Simulation summary

Q: What does PET-OMat-S (machine-learned potential) give for C2 In2 Sc3 Sr3 [P-4m2, #115]?
A: The lowest zone-centre optic mode frequency (negative when imaginary) is -290.2 cm-1.

Task: estimate the PBE+D3(BJ) result for Hf1 S4 Zr1 [P-3m1, #164] (at 1 GPa).
Answer: lowest zone-centre optic mode frequency (negative when imaginary) 33.67 cm-1 and ε∞ (isotropic average) 10.07

Task: estimate the PBEsol result for Hg2 S1 Se1 [P-4m2, #115].
Answer: lowest zone-centre optic mode frequency (negative when imaginary) 18.93 cm-1

Task: estimate the CHGNet 0.3.0 (machine-learned potential) result for MnP-type NiSi (remark: doubtful: it relaxed to a cell whose proportions differ from the given one's by over 8%).
Answer: lowest zone-centre optic mode frequency (negative when imaginary) 87.09 cm-1

Task: estimate the AM05 result for Al2 N1 P1 [P3m1, #156] (+2% biaxial (0001) strain at constant perpendicular cell length).
Answer: lowest zone-centre optic mode frequency (negative when imaginary) 147.3 cm-1

Task: estimate the PET-MAD-S 1.6 (machine-learned potential) result for Cd1 O2 Zn1 [P-4m2, #115] (-2.4% isotropic strain within the (001) plane).
Answer: lowest zone-centre optic mode frequency (negative when imaginary) 92.81 cm-1

Task: estimate the Tersoff (force field) result for SiGe [R-3m] (-0.5% biaxial strain in the (0001) plane).
Answer: lowest zone-centre optic mode frequency (negative when imaginary) 126.7 cm-1

Task: estimate the PBE result for S1 Se1 Zn2 [P-4m2, #115] (+3% isotropic strain within the (001) plane).
Answer: lowest zone-centre optic mode frequency (negative when imaginary) 83.40 cm-1, ε∞ (isotropic average) 6.707 and zero-frequency electronic refractive index (directional average) 2.590

Q: What does PBE+D3(BJ) give for Ga2 In2 S1 Se3 [P3m1, #156] (+4.5% biaxial (0001) strain at constant perpendicular cell length)?
A: The lowest zone-centre optic mode frequency (negative when imaginary) is 15.03 cm-1.

Q: What does PET-OMAD-S (machine-learned potential) give for Al1 In5 N2 Sb4 [P3m1, #156]?
A: The lowest zone-centre optic mode frequency (negative when imaginary) is -169.6 cm-1.

Q: What does PBE give for Bi1 K1 O6 Sn2 [C2/m, #12]?
A: The lowest zone-centre optic mode frequency (negative when imaginary) is -48.67 cm-1.

Q: What does SevenNet-0 (machine-learned potential) give for Fe1 Hf1 La2 S6 [Fm-3m, #225]?
A: The lowest zone-centre optic mode frequency (negative when imaginary) is -152.9 cm-1.

Task: estimate the rev-vdW-DF2 result for WMoTe4 [P-6m2] (at 6 GPa).
Answer: lowest zone-centre optic mode frequency (negative when imaginary) 39.24 cm-1

Task: estimate the PET-MAD-S 1.6 (machine-learned potential) result for BiSbTe3 [C2] (remark: doubtful: it relaxed to a cell whose proportions differ from the given one's by over 8%).
Answer: lowest zone-centre optic mode frequency (negative when imaginary) 29.33 cm-1

Q: What does r2SCAN give for WMo2 [P-3m1]?
A: The lowest zone-centre optic mode frequency (negative when imaginary) is 182.1 cm-1.

Q: What does MACE-MPA-0 (machine-learned potential) give for W2HfCN2 [I4/mmm]?
A: The lowest zone-centre optic mode frequency (negative when imaginary) is -27.16 cm-1.

Q: What does PBEsol give for InScN2 [Cm] (on the lattice of InGaN2)?
A: The lowest zone-centre optic mode frequency (negative when imaginary) is 72.60 cm-1.

Q: What does PET-OMat-S+D3(BJ) (machine-learned potential) give for Al2 As1 Sb1 [R3m, #160] (+1.6% biaxial (0001) strain at constant perpendicular cell length)?
A: The lowest zone-centre optic mode frequency (negative when imaginary) is 57.17 cm-1.

Q: What does SevenNet-l3i5 (machine-learned potential) give for Hf2 K1 La1 O6 [Amm2, #38]?
A: The lowest zone-centre optic mode frequency (negative when imaginary) is -27.79 cm-1.

Task: estimate the EAM (force field) result for hcp Cu (-1% isotropic strain within the (0001) plane).
Answer: lowest zone-centre optic mode frequency (negative when imaginary) 109.3 cm-1

Task: estimate the MACE-MPA-0 (machine-learned potential) result for Co1 Fe1 Ni2 [Pmm2, #25].
Answer: lowest zone-centre optic mode frequency (negative when imaginary) 108.0 cm-1

Q: What does PBE give for Al2 P1 Sb1 [R3m, #160] (under +3.6% shear between [1-100] and [11-20])?
A: The lowest zone-centre optic mode frequency (negative when imaginary) is 72.18 cm-1.

Q: What does MACE-MPA-0 (machine-learned potential) give for N2 Ta1 V1 [Imm2, #44]?
A: The lowest zone-centre optic mode frequency (negative when imaginary) is 121.3 cm-1.

Q: What does r2SCAN give for Al3 Cd1 [P-6m2, #187]?
A: The lowest zone-centre optic mode frequency (negative when imaginary) is 59.88 cm-1.

Task: estimate the PBE result for Al2 Ga1 P3 [P3m1, #156].
Answer: lowest zone-centre optic mode frequency (negative when imaginary) 85.76 cm-1 and ε∞ (isotropic average) 8.918

Task: estimate the MEAM (force field) result for Co2 Pd1 [P-3m1, #164].
Answer: lowest zone-centre optic mode frequency (negative when imaginary) 156.8 cm-1

Q: What does MACE-MPA-0 (machine-learned potential) give for N5 W3 Zr2 [R-3m, #166]?
A: The lowest zone-centre optic mode frequency (negative when imaginary) is 51.74 cm-1.

Q: What does PBEsol give for Si [C2/m] (+1.2% uniaxial strain along [100])?
A: The lowest zone-centre optic mode frequency (negative when imaginary) is 67.46 cm-1.

Q: What does r2SCAN give for Al4 As1 Ga1 P4 [R3m, #160] (at 8 GPa)?
A: The lowest zone-centre optic mode frequency (negative when imaginary) is 57.30 cm-1, the ε∞ (isotropic average) is 7.782, the zero-frequency electronic refractive index (directional average) is 2.790 and the birefringence (ne − no) is -0.004.

Task: estimate the PBEsol+U+D3(BJ) result for Ge1 O2 Sn1 [P4mm, #99] (at 2 GPa).
Answer: lowest zone-centre optic mode frequency (negative when imaginary) 112.1 cm-1

Task: estimate the PBE result for rock salt LaP [Fm-3m, #225] (-1.2% isotropic strain within the (001) plane).
Answer: lowest zone-centre optic mode frequency (negative when imaginary) 142.4 cm-1

Q: What does SevenNet-l3i5+D3(BJ) (machine-learned potential) give for CsCl-type CsAu [Pm-3m, #221] (uniaxial strain ε = +2.4% along [001])?
A: The lowest zone-centre optic mode frequency (negative when imaginary) is 57.79 cm-1.